First-principles data

Ag₂SeS₃ in Cc; DFT-r2SCAN; second-order elastic constant C44: 10.2 GPa; second-order elastic constant C55: 9.1 GPa; second-order elastic constant C66: 16.1 GPa; second-order elastic constant C15: 3.9 GPa; second-order elastic constant C25: -4.8 GPa; second-order elastic constant C35: -6.6 GPa
CaLa2Au8 in C2/m; DFT-r2SCAN; second-order elastic constant C11: 104 GPa; second-order elastic constant C12: 64.9 GPa; second-order elastic constant C13: 96.5 GPa; second-order elastic constant C22: 131 GPa; second-order elastic constant C23: 65.7 GPa; second-order elastic constant C33: 102 GPa
La₂PdAg intermetallic in P2₁/m; DFT-r2SCAN; second-order elastic constant C11: 72.5 GPa; second-order elastic constant C12: 57.0 GPa; second-order elastic constant C13: 51.7 GPa; second-order elastic constant C22: 79.2 GPa; second-order elastic constant C23: 49.0 GPa; second-order elastic constant C33: 65.6 GPa
barium palladium zirconium telluride (BaPdZrTe₃) in P2₁/m; r2SCAN+rVV10; second-order elastic constant C44: 25.8 GPa; second-order elastic constant C55: 23.3 GPa; second-order elastic constant C66: 37.2 GPa; second-order elastic constant C15: 1.8 GPa; second-order elastic constant C25: -6.3 GPa; second-order elastic constant C35: 4.3 GPa
C8H14O12Zn in P-1; r2SCAN+rVV10; second-order elastic constant C45: 4.1 GPa; second-order elastic constant C46: 0.6 GPa; second-order elastic constant C56: -0.5 GPa
HfCu₂Zn₅ intermetallic in Immm; DFT-r2SCAN; second-order elastic constant C44: 84.4 GPa; second-order elastic constant C55: 66.7 GPa; second-order elastic constant C66: 78.6 GPa
CuFe2(P2O7)2 in P21/c; r2SCAN+U; second-order elastic constant C44: 38.0 GPa; second-order elastic constant C55: 37.8 GPa; second-order elastic constant C66: 49.6 GPa; second-order elastic constant C15: -19.2 GPa; second-order elastic constant C25: -8.3 GPa; second-order elastic constant C35: -6.0 GPa
La2C2S in C2/c; DFT-r2SCAN; second-order elastic constant C46: -13.0 GPa
Y2Fe2In in Cmmm; DFT-r2SCAN; second-order elastic constant C11: 103 GPa; second-order elastic constant C12: 58.8 GPa; second-order elastic constant C13: 54.6 GPa; second-order elastic constant C22: 115 GPa; second-order elastic constant C23: 43.8 GPa; second-order elastic constant C33: 92.8 GPa
RhIrO4 in Cmmm; DFT-r2SCAN; second-order elastic constant C11: 544 GPa; second-order elastic constant C12: 65.8 GPa; second-order elastic constant C13: 195 GPa; second-order elastic constant C22: 489 GPa; second-order elastic constant C23: 195 GPa; second-order elastic constant C33: 601 GPa
NaLiB₂N₂H₁₀ in P1̄; r2SCAN+rVV10; second-order elastic constant C24: 3.3 GPa; second-order elastic constant C25: -2.0 GPa; second-order elastic constant C26: 2.1 GPa; second-order elastic constant C34: 5.8 GPa; second-order elastic constant C35: -2.9 GPa; second-order elastic constant C36: 2.2 GPa
Hf₂InAl intermetallic in P4/mmm; DFT-r2SCAN; second-order elastic constant C11: 199 GPa; second-order elastic constant C12: 69.5 GPa; second-order elastic constant C13: 71.3 GPa; second-order elastic constant C33: 180 GPa; second-order elastic constant C44: 82.2 GPa; second-order elastic constant C66: 33.1 GPa